Formula & Space group & Case & Theory & Remark & Result \\
\hline
Ba$_{2}$ReO$_{5}$ & Pnma, no. 62 & - & r2SCAN & - & K$_{0}$ 86 GPa \\
SrMg$_{2}$Sn$_{2}$O$_{7}$ & I4/mmm, no. 139 & - & r2SCAN shifted to the HSE06 gap & - & photon energy hν at the 1 per micron onset of direct absorption 4.30 eV; calculated excess of the optical onset over the energy gap 0.91 eV; photon energy hν at the 10 per micron onset of direct absorption 5.12 eV; direct absorption coefficient at 589 nm 0.00 per μm; ideal PCE at 0.5 μm absorber thickness (direct transitions only) 0.0 % \\
La4AsTe2S & P2/m & - & r2SCAN+rVV10 & - & ratio of absorption cross-section to particle volume for a small sphere suspended in water at wavelengths of 400 to 700 nm 11 μm²/μm³; ratio of absorption cross-section to particle volume for a small sphere suspended in water at wavelengths of 700 to 1350 nm 21 μm²/μm³ \\
YZn$_{2}$Ga$_{3}$ & P$\bar{1}$, no. 2 & - & r2SCAN & - & 4d-projected local density of states at the Fermi level per eV per yttrium atom 0.46; 3d-projected local density of states at the Fermi level per eV per zinc atom 0.010; 4s-projected local density of states at the Fermi level per eV per gallium atom 0.032; 4p-projected local density of states at the Fermi level per eV per gallium atom 0.27 \\
TiV$_{8}$ & I4/mmm, no. 139 & - & r2SCAN & - & lightness (L*) 81; a* value -1; b* 1; C* 1 \\
BaRhSb$_{2}$ & Cmcm, no. 63 & - & r2SCAN+rVV10 & - & calculated E$_{g}$^SOC 0.00 eV \\
SrAu8Zn4 & I4/mmm & - & r2SCAN & - & interband contribution to ε$_{2}$ at 3 eV 4.7; interband contribution to ε$_{2}$ at 5 eV 4.8 \\
TiRh$_{2}$Cd & P4/mmm, no. 123 & - & r2SCAN & - & lightness (L*) 77; a* value 3; b* 5; C* 5 \\
K(IF$_{5}$)$_{2}$(HF$_{2}$) & I4/mcm, no. 140 & - & r2SCAN & - & m$_{h}$* (∥ c) 4.9 m_e \\
Cu$_{2}$ZnGeTe$_{2}$S$_{2}$ & Fmm2, no. 42 & - & r2SCAN & - & Pugh's ductility index (B/G) 2.19; longitudinal elastic wave velocity (v$_{l}$) 4.40 km s⁻¹; speed of sound (transverse waves) 2.35 km s⁻¹; mean acoustic wave velocity 2.62 km s⁻¹; θ$_{D}$ 276 K; glass limit of κ$_{lat}$ 0.63 W m⁻¹ K⁻¹ \\
ZrPtGa & P$\bar{6}$2m, no. 189 & - & r2SCAN & - & ρλ product along the least favorable axis 437 ×10⁻¹⁶ Ω m² \\
Hf2V3Rh & R-3m & - & r2SCAN & - & DOS at the Fermi level 0.44 per eV per atom \\
Sr$_{4}$CeTh$_{3}$P$_{8}$ & R$\bar{3}$m, no. 166 & - & r2SCAN+rVV10 & - & V/N 27 Å3/atom \\
Ba2RhIrGe2 & P-4m2 & - & r2SCAN+rVV10 & - & K$_{0}$ 33 GPa \\
CeTh$_{4}$O$_{10}$ & R$\bar{3}$m, no. 166 & - & r2SCAN + spin-orbit coupling & - & spin splitting of the valence band 0.00 meV; k-linear spin-splitting coefficient of the valence band 0.00 eV Å; spin splitting Δ$_{CB}$ 0.00 meV; conduction-band spin-splitting constant α 0.00 eV Å \\
CoTa$_{2}$F$_{12}$ & P$\bar{1}$, no. 2 & - & r2SCAN+U+rVV10 & - & magnetisation μ$_{0M}$ 0.18 T \\
C$_{7}$H$_{3}$KN$_{2}$O$_{6}$ & C2/c, no. 15 & - & r2SCAN+rVV10 & - & nitrogen 2p occupation number per atom 1.8; normalized first moment of the occupied N 2p projected density of states about the VBM -7.98 eV; hydrogen 1s occupation number per atom 0.6; normalized first moment of the occupied H 1s projected density of states about the VBM -5.80 eV \\
Ag$_{5}$MgS$_{4}$ & Immm, no. 71 & - & r2SCAN & elastically unstable & mass density 5.94 g/cm^3 \\
LiGa(PO$_{4}$)F & P$\bar{1}$, no. 2 & - & r2SCAN & - & oxygen 2p occupation number per atom 5.0; normalized first moment of the occupied O 2p projected density of states about the VBM -2.66 eV; fluorine 2p occupation number per atom 5.6; normalized first moment of the occupied F 2p projected density of states about the VBM -3.97 eV \\
HfZrAl6 & I4mm & - & r2SCAN & - & 11 component of the elastic stiffness tensor in Voigt notation 223 GPa; 12 component of the elastic stiffness tensor in Voigt notation 70.7 GPa; 13 component of the elastic stiffness tensor in Voigt notation 50.8 GPa; 33 component of the elastic stiffness tensor in Voigt notation 219 GPa; 44 component of the elastic stiffness tensor in Voigt notation 91.9 GPa; 66 component of the elastic stiffness tensor in Voigt notation 111 GPa \\
Pd$_{6}$GaSe$_{2}$ & I4mm, no. 107 & - & r2SCAN & - & enthalpy of formation -0.4 eV/atom \\
CoNi$_{2}$Rh & I$\bar{4}$m2, no. 119 & - & r2SCAN & - & interband contribution to ε$_{2}$ at 3 eV 15; interband contribution to ε$_{2}$ at 5 eV 5.3 \\
Sr$_{2}$SnTe$_{4}$ & Ama2, no. 40 & - & HSE06 & - & calculated E$_{gap}$ 1.5 eV \\
Ti$_{2}$VPt & Ama2, no. 40 & - & r2SCAN & - & relative change in magnetic moment per unit volumetric strain, (dM/M)/(dV/V) 5.04; bulk modulus of elasticity 170 GPa \\
Ba$_{2}$Pd$_{4}$AuSb$_{3}$ & P$\bar{4}$m2, no. 115 & - & r2SCAN & - & ε$_{1}$ at 633 nm -2.6; imaginary permittivity ε″ at 633 nm 11 \\
YPdGe$_{2}$ & Immm, no. 71 & - & r2SCAN & - & principal EFG component V$_{zz}$ at the Pd site 3.63 ×10²¹ V/m²; palladium electric field gradient (EFG) asymmetry parameter 0.68; modulus of the palladium nuclear quadrupole coupling e²Qq/h 57.9 MHz; highest NQR transition frequency for Pd 16.2 MHz \\
BaMg$_{5}$Pd$_{2}$ & Immm, no. 71 & - & r2SCAN & - & DOS at the Fermi level 0.55 per eV per atom \\
Sr$_{2}$La$_{2}$CuMnO$_{8}$ & C2/m, no. 12 & - & r2SCAN+U & - & mean Bader charge on strontium atoms 1.60 e; mean Bader charge on lanthanum atoms 2.10 e; mean Bader charge on copper atoms 1.18 e; mean Bader charge on manganese atoms 1.98 e; mean Bader charge on oxygen atoms -1.32 e \\
Y$_{2}$Pt$_{4}$GaSn$_{3}$ & P$\bar{4}$m2, no. 115 & - & r2SCAN & - & lightness (L*) 72; a* value 1; b* 5; C* 5 \\
C$_{7}$H$_{6}$N$_{4}$O$_{2}$ & P2$_{1}$/c, no. 14 & - & r2SCAN+rVV10 shifted to the HSE06 gap & - & photon energy hν at the 1 per micron onset of direct absorption 3.37 eV; calculated excess of the optical onset over the energy gap 0.02 eV; photon energy hν at the 10 per micron onset of direct absorption 3.63 eV; direct absorption coefficient at 589 nm 0.00 per μm; ideal PCE at 0.5 μm absorber thickness (direct transitions only) 1.8 % \\
Ag$_{6}$Au$_{2}$Sb & Immm, no. 71 & Sb-121 Moessbauer spectrometry & r2SCAN & - & Sb isomer shift relative to InSb -2.16 mm/s \\
Ti$_{4}$AuSiN$_{2}$ & P$\bar{6}$m2, no. 187 & - & r2SCAN & - & enthalpy of formation -1.3 eV/atom \\